DFT results

PtCu6 (R-3m) was studied in MEAM (force field), where its volume equals 12.1 Å³/atom.